Calculated properties

At the r2SCAN level, cubic iridium [Fm-3m, No. 225] (shear plane (110), shear direction [1-10], remaining stresses zero) (remark: past the first instability in r2SCAN) shows a lowest Christoffel eigenvalue ρv² over all propagation directions at 14% shear strain of 123.8 GPa and a lowest Christoffel eigenvalue ρv² over all propagation directions at 24.5% shear strain of -76.6 GPa.
According to r2SCAN+rVV10, Sn_4 on α-cristobalite SiO2(101) with 4.9 F/nm² (most stable horizontal arrangement) (remark: the flat form isn't level) has a shortest intracluster Sn–Sn distance of 2.81 Å, a minimum distance to surface F atoms of 3.17 Å, a Q_Bader of the cluster of 0.12 e, a net Hirshfeld spin moment of the cluster of 0.0 Bohr magnetons and an adhesion energy relative to the free cluster frozen in its supported geometry (positive = bound) of 0.42 eV.
According to r2SCAN+rVV10, Ta6 on S-deficient monolayer MoS2 (freestanding, one S vacancy per 16 top S sites) (most stable horizontal arrangement) (remark: the flat form isn't level) has a shortest intracluster Ta–Ta distance of 2.56 Å, a minimum distance to surface S atoms of 2.32 Å, a Q_Bader of the cluster of 3.98 e, a net Hirshfeld spin moment of the cluster of 0.1 Bohr magnetons and an adhesion energy relative to the free cluster frozen in its supported geometry (positive = bound) of 13.87 eV.
According to HSE06 (relaxed in HSE06), oxygen vacancy (V_O) in amorphous indium gallium zinc oxide with In:Ga:Zn = 2:1:2 (sample #3, 161 atoms) (remark: a learned potential made the glass; not checked against measurements; the RPA puts such levels lower in energy) has an E_CBM − ε(+2/0), each charge state in its own ground-state site of -0.18 eV.
At the rev-vdW-DF2 level, the W(CO)6 + bare TiN(111) (Ti-terminated) system (molecular adsorption, coverage 1.08 nm⁻²) (remark: the same calculation in r2SCAN+rVV10 missed its lab check) shows an adsorption energy, defined as E(adsorbate/surface) − E(surface) − E(free adsorbate) of -9.66 eV.
At the r2SCAN level, a Zn atom (bonded to 4 O at 1.92 to 2.00 Å) in amorphous multicomponent oxide with In, Ga and Zn cations in a mole ratio of 1:1:4 (defect-free quenched configuration #4) (remark: such values missed their lab check; a learned potential made the glass) shows a ⁶⁷Zn NQCC (C_Q) of -14.2 MHz and an electric field gradient asymmetry parameter of 0.66.
According to r2SCAN+rVV10//rev-vdW-DF2, H atom transfer from adsorbed CHNH to the Si-terminated (112) surface of tetragonal MoSi2, leaving CNH* (remark: not checked against measurements) has a reaction energy with each species adsorbed separately of -0.14 eV.
According to transition-state theory with Eckart tunneling on PW6B95-D3(BJ)//ωB97X-D3(BJ), the gas-phase addition Ta((CH3)3CN)(N(CH3)2)3 + H2 → TaH((CH3)3CNH)(N(CH3)2)3 (remark: not checked against measurements; may be far slower at low pressure) has a log₁₀[k_∞(100 °C)/(cm³ molec⁻¹ s⁻¹)] of -27.6, a log₁₀[k_∞(200 °C)/(cm³ molec⁻¹ s⁻¹)] of -24.4, a log₁₀[k_∞(300 °C)/(cm³ molec⁻¹ s⁻¹)] of -22.3 and a log₁₀[k_∞(400 °C)/(cm³ molec⁻¹ s⁻¹)] of -20.7.
According to r2SCAN+rVV10 on rescaled rev-vdW-DF2 geometries, C in place of one Ni atom 1.7 Å below the Ni/Si-terminated NiSi(111) surface (axes b < a < c, C relaxes off the site) (remark: the same calculation in rev-vdW-DF2 missed its lab check on pure metals) has a substitutional formation energy (C from CH4(g) − 2 H2(g), Ni to ferromagnetic solid Ni) of 3.77 eV and a seg. energy (ref. like site at depth 4.0 Å, negative favors this site) of -0.43 eV.
At the r2SCAN level, a Ga atom (bonded to 5 O; 2.16 Å from the defect) at an O vacancy holding one H (charge +1; as H on metal; the missing O was bonded to 1 In and 2 Ga; nearest metals Ga at 1.8 Å, Ga at 2.2 Å, In at 2.5 Å, Ga at 2.8 Å and In at 3.6 Å) in amorphous In-Ga-O with In:Ga = 1:1 (remark: not checked against measurements; a learned potential made the glass; without the cell's charged background, about 0.2 eV higher per unit of positive charge; with the core hole its sign may differ) shows a Ga 1s XPS binding energy shift (initial-state approximation) referenced to the mean of all Ga sites in the defect-free film of 0.38 eV and a Ga 1s binding energy shift in the initial-state approximation, relative to the same atom without the defect of -0.02 eV.
At the transition-state theory on rev-vdW-DF2//r2SCAN+rVV10 level, the reaction Ru(tmm)(CO)3 → Ru(tmm)(CO)2* + CO (Ru(tmm)(CO)3 = tricarbonyl(trimethylenemethane)ruthenium) at a full inhibitor layer of pyridine (bound by pyridine + H* → C5H6N*; 1.4 per nm²), less one molecule per cell, on a-TiO2 with an OH site density of 4.1 sites/nm² (A = 1.46 nm², P = 10 Pa) (remark: not checked against measurements; an unconfirmed saddle; one patch of a glass that a learned potential made; with estimated vibrations) shows a log10 of the rate constant from the adsorbed state in s⁻¹ at 250 °C of -3.7.
According to r2SCAN, a Zn atom (bonded to 4 O; 3.04 Å from the defect) at interstitial H (charge -1; as H on metal; nearest metals In at 1.9 Å, In at 2.0 Å, Ga at 2.7 Å, Ga at 2.8 Å and Zn at 3.0 Å) in a-InGaZnO4 (cooling rate 3 K/ps) (remark: such values missed their lab check; a learned potential made the glass; usually not the lowest form at this charge) has a ⁶⁷Zn NQCC (C_Q) of -19.0 MHz and an electric field gradient asymmetry parameter of 0.84.
According to transition-state theory on rev-vdW-DF2//r2SCAN+rVV10, Si(NCO)4 adsorbed on bare Mo(110) surface (cell footprint 1.12 nm²) (remark: this method missed its lab check on desorption) has an activation energy for molecular desorption from the Arrhenius equation at 250 °C of 4.79 eV, a log10(k_des/s⁻¹) for molecular desorption at 150 °C of -32.8, a log10(k_des/s⁻¹) for molecular desorption at 250 °C of -21.9, a log10(k_des/s⁻¹) for molecular desorption at 350 °C of -14.5 and a log10(k_des/s⁻¹) for molecular desorption at 450 °C of -9.2.
According to rev-vdW-DF2, one copper atom incorporated on the tantalum sublattice of TaSi2 at 0.8 Å below the silicon-terminated (10-12) face has a signed vertical distance of Cu above the clean slab's top atoms of -1.01 Å, an off-center displacement of Cu of 0.22 Å, a closest copper–silicon contact distance of 2.40 Å, a Bader effective charge of Cu of -0.08 e and a maximal displacement magnitude among host atoms of 0.85 Å.
According to HSE06 on r2SCAN+rVV10 geometries, brookite TiO2 with 1 Al for Ti and 1 Sb for Ti in 16 formula units (lowest arrangement found, stress-free, space group P1) (remark: not checked against measurements; the brookite cell's phonons weren't tested) has a calculated band gap of 4.00 eV.
At the PBE0-D3(BJ)//ωB97X-D3(BJ) level, the Cl-loss channel forming NbCl4(CO)⁻ in DEA to gaseous NbCl5(CO) (remark: not checked against measurements) shows a thermodynamic threshold energy at 0 K of -0.25 eV.
At the transition-state theory with Eckart tunneling on ωB97M-V//ωB97X-D3(BJ) level, gas-phase abstraction from MoI4 by SiH3 to form MoI3 and SiH3I (remark: not checked against measurements; in ωB97M-V at 300 °C it's limited by collisions, so only an upper bound; overstated, as the saddle lies below the reactants) shows a log₁₀[k_∞(100 °C)/(cm³ molec⁻¹ s⁻¹)] of -9.4, a log₁₀[k_∞(200 °C)/(cm³ molec⁻¹ s⁻¹)] of -9.3, a log₁₀[k_∞(300 °C)/(cm³ molec⁻¹ s⁻¹)] of -9.3 and a log₁₀[k_∞(400 °C)/(cm³ molec⁻¹ s⁻¹)] of -9.3.
At the r2SCAN+rVV10 level, the reaction O-H* + Ru(EtCp)2 → O-Ru(EtCp)* + EtCpH (Ru(EtCp)2 = bis(ethylcyclopentadienyl)ruthenium) at a full inhibitor layer of ethanol (bound by EtOH + OH* → C2H5O* + H2O; 4.5 per nm²), less one molecule per cell, on hydroxylated monoclinic ZrO2(-111), with 4.5 bridging OH per nm² (1.33 nm² cell) shows a q_B(reacting O, TS) from Bader charge analysis of -1.16 e, a q_B(reacting H, TS) from Bader charge analysis of 0.35 e, a q_B(reacting Ru, TS) from Bader charge analysis of 0.85 e and a q_B(reacting C, TS) from Bader charge analysis of -0.18 e.
According to rev-vdW-DF2, atomic Ni adsorbed on Al/Ni-terminated NiAl(110) precovered with 6.4 CH per nm² (0.94 nm² cell) (remark: the layer rearranges into a lower form than its reference) has a sum of net atomic Bader charges over the adsorbate of -0.02 e, an adsorption-induced work function change of -0.16 eV and a maximum harmonic vibrational wavenumber of the adsorbate of 276 1/cm.
At the CCSD(T)//ωB97X-D3(BJ) level, gaseous SiBr3I (name: tribromoiodosilane) shows a first vertical ionization energy of 9.97 eV and an adiabatic IE of 9.72 eV.
According to ωB97X-D3(BJ), the pre-reactive complex in the gas-phase reaction of HfI4 with SiH3OH to give Hf(OSiH3)I3 and HI (singlet; second reactant: a molecular model of a lone silanol, in its smallest model; surface modeled: silica) has a Hf–I distance (bond broken in the reaction) of 2.71 Å, a Hf–I Mayer BO (bond cleaved in the reaction) of 1.03, a H–O distance (bond broken in the reaction) of 0.97 Å, a H–O Mayer BO (bond cleaved in the reaction) of 0.89, a Hf–O distance (bond formed in the reaction) of 2.29 Å and a hafnium-oxygen bond order from Mayer analysis for the bond that the reaction forms of 0.35.
According to HSE06, Al on Hf's site next to a vacancy of O in HfZrO4 [Pc] (polar orthorhombic phase, Hf and Zr in alternate (001) planes, charge 0, spin 1/2, on the O site with 2 Hf and 2 Zr at a mean 2.19 Å, about C1 symmetry, nucleus: O with 1 Al at 2.01 Å, 2 Zr at 2.19 to 2.46 Å and 1 Hf at 2.21 Å, 2.21 Å from the atom with the most spin) has a l = 1 component of the spin population in the atom's PAW sphere of 0.008 electrons.
At the transition-state theory on optB88-vdW//r2SCAN+rVV10 level, the reaction RuCpEt(CO)2 → Ru(C5H5)Et(CO)* + CO* (RuCpEt(CO)2 = dicarbonyl(cyclopentadienyl)(ethyl)ruthenium) at a full inhibitor layer of (dimethylamino)trimethylsilane (bound by SiMe3(NMe2) → SiC5H14N* + ½ H2; 1.9 per nm²) on bare Ru(0001) surface (A = 1.57 nm², P = 10 Pa) (remark: not checked against measurements; from a constrained structure, not a true saddle; the inhibitors move aside, over an unknown barrier; the top may be a constrained point on the way into the layer; with estimated vibrations) shows a log10 of the net turnover frequency in s⁻¹ at 150 °C, neglecting competing reactions of 0.1, a log10 of the net turnover frequency in s⁻¹ at 250 °C, neglecting competing reactions of -0.3 and a log10 of the net turnover frequency in s⁻¹ at 350 °C, neglecting competing reactions of -0.6.
At the HSE06 on r2SCAN geometries level, an In atom (bonded to 5 O at 2.06 to 2.29 Å) in amorphous multicomponent oxide with In, Ga and Zn cations in a mole ratio of 1:1:2 (defect-free quenched configuration #2) (remark: such values missed their lab check, which had only other elements; a learned potential made the glass) shows a QCC C_Q for In-115 of -199 MHz.
At the HSE06 on r2SCAN geometries level, an O atom (bonded to 1 Ga and 2 Zn; 3.49 Å from the defect) at an O vacancy (charge 0; the missing O was bonded to 1 In, 2 Ga and 1 Zn; nearest metals Ga at 1.6 Å, In at 1.6 Å, Zn at 1.9 Å, Ga at 3.2 Å and Ga at 3.2 Å) in amorphous multicomponent oxide with In, Ga and Zn cations in a mole ratio of 1:2:1 (remark: such values missed their lab check; a learned potential made the glass; includes a lasting rearrangement of the glass) shows a NQCC C_Q for ¹⁷O of 4.30 MHz.
At the r2SCAN on r2SCAN+rVV10 geometries level, a surface O atom (bonded to 3 Al, and to Ti of the adsorbate; 0.1 Å below the adsorbate-free surface's top heavy atom; O-Al 1.82 to 2.07 Å, O-adsorbate Ti 1.96 Å; one of 2 alike) beside intact adsorbed TiCl4 on pristine (0001) facet of α-phase Al2O3 (coverage = 0.73/nm2) (remark: partly dissociated, with a bond stretched by over 18%) shows a net Bader charge of the oxygen atom in the ground state of -1.50 e, a Bader charge of O with the core hole (hole charge included) of -0.92 e and a full span of initial-state O 1s XPS shifts within the set of like atoms (highest − lowest) of 0.10 eV.
At the r2SCAN level, a substitutional indium impurity at the beryllium site in wurtzite beryllium oxide shows a nearest-neighbour In–O distance, charge state +1 of 1.97 Å, an indium displacement from the lattice site in the +1 charge state of 0.05 Å, a nearest-neighbour In–O distance, charge state 0 of 2.06 Å, an indium displacement from the lattice site in the 0 charge state of 0.03 Å, a nearest-neighbour In–O distance, charge state -1 of 2.15 Å and an indium displacement from the lattice site in the -1 charge state of 0.12 Å.
According to PBEsol, polar orthorhombic (Pca21) ZrO2 with Sr on 6.25% of the cation sites and Mo on 6.25% of the cation sites (stress-free, one quasi-random Zr28Sr2Mo2O64 cell) (remark: not checked against measurements) has a unit-cell dimension a of 5.275 Å, a unit-cell parameter b of 5.081 Å and a lattice parameter c of 5.104 Å.
According to r2SCAN, a Zn atom (neighbours O at 1.86, 1.86 and 1.92 Å; H at 1.68 Å; nearest metal Zn at 3.08 Å; 1.68 Å from the defect) at interstitial H (charge 0; as H on metal; nearest metals Zn at 1.7 Å, Zn at 2.8 Å, Ga at 3.2 Å, Ga at 3.3 Å and Ga at 3.4 Å) in amorphous Ga-Zn-O with Ga:Zn = 2:1 (remark: a learned potential made the glass; the isotropic part lacks core polarization; this form is never the stable one in HSE06) has a zinc-67 isotropic hyperfine constant of -82.0 MHz, a principal value of A(⁶⁷Zn) with the smallest magnitude of -50.0 MHz, a principal value of A(⁶⁷Zn) with the second-largest magnitude of -91.0 MHz and a largest-magnitude principal value of the ⁶⁷Zn hyperfine tensor of -106 MHz.
According to scalar-relativistic MP2, an isolated pair of neutral Y and Zr atoms (lowest electronic state found, head-on collision, by centre-of-mass energy) (remark: not checked against measurements; far from CCSD(T), as second order isn't enough) has a closest-approach distance at 10 eV of 1.646 Å.
According to harmonic transition-state theory on rev-vdW-DF2, CCO* → C2* + O* on Rh(111) precovered with 7.9 O/nm² (1.01 nm² of surface per periodic cell) (remark: this method missed its lab check on clean surfaces' barriers; the layer rearranges into a higher form than its reference, and a lower one may exist; the search may have missed a lower arrangement of the layer) has a decadic logarithm of the forward rate coefficient in s⁻¹ at 200 °C of -25.3, a decadic logarithm of the forward rate coefficient in s⁻¹ at 300 °C of -18.9, a decadic logarithm of the forward rate coefficient in s⁻¹ at 400 °C of -14.3 and a log10 of the reverse rate constant in s⁻¹ at 300 °C, per site at unit coverages of 6.2.
At the LDA on r2SCAN geometries level, the (111) superlattice extrinsic stacking fault in cubic Cu3Pd [Pm-3m, No. 221] (two-layer fault, R = 1/3[-1-12] per layer) (remark: the same calculation in r2SCAN missed its lab check) shows a fault energy per unit area of 18.3 mJ/m².